HSE06+D3(BJ) predicts that Cl3H3S2SeZr3 (Cm, no. 8) has a maximum zone-centre vibrational frequency of the computational cell of 1440 cm⁻¹ and an energy relative to the composition-weighted average of ZrSHCl and ZrSeHCl in their R3m forms of 0.904 meV/atom.

PET-OMat-S (machine-learned potential) predicts that Sc2SnS4 (C2/m) has a Debye temperature (elastic) of 328.4 K.

LDA gives ordered Ta0.5Nb0.5Pd (P4/mmm, no. 123) a DOS within ~0.2 eV of E_F of 0.781 states/eV per atom.

MS1 gives Al5Ru (P-62m, no. 189) a cell volume per atom of 14.8 Å3/atom.

GGA-PBEsol predicts that AsCd4P2Rb (R-3m, no. 166) (+1% biaxial strain in the (0001) plane) has a lowest zone-centre optic mode frequency (negative when imaginary) of 34.36 cm⁻¹.

GGA-PBEsol gives Ti2N (dititanium nitride) (R-3m, no. 166) (remark: without LO-TO splitting) a highest-frequency Γ mode without LO–TO splitting of 635 cm⁻¹.

r²SCAN predicts that LiPtTi4 (P4/mmm, no. 123) (-1.6% biaxial strain in the (110) plane) has a cell length a of 3.050 Å, a unit cell dimension c of 10.58 Å, a density of 6.642 g/cc, an average distance from each atom to its closest neighbor of 2.735 Å, a minimum first-shell distance around Ti of 2.688 Å and a maximum distance from Ti to its first-shell neighbors of 3.374 Å.

GGA-PBEsol predicts that AlN2Ti (P4/mmm, no. 123) has a polycrystalline longitudinal elastic wave velocity v_l of 10.55 km/s, a polycrystalline transverse sound velocity of 6.370 km/s and a Debye temperature (elastic) of 1010 K.

r2SCAN+D3(BJ)-ATM predicts that MgSc2Se4 (R3m, no. 160) has a cell volume per atom of 25.9 Å3/atom.

GFN1-xTB (tight binding) predicts that Al5As2P3 (R3m) (-1.5% biaxial strain in the (0001) plane) has an E(ε) − E(0) of 4.558 meV/atom and a ⟨σ_∥⟩ (tension positive) of -2.321 GPa.

r²SCAN predicts that In3GaAlP5 (Cm) (at 2 GPa) has a theoretical electronic band gap of 1.73 eV.

HSE predicts that Pd2AuSn2 (P3m1) (at 3 GPa) (remark: without LO-TO splitting) has a highest-frequency Γ mode without LO–TO splitting of 216 cm⁻¹.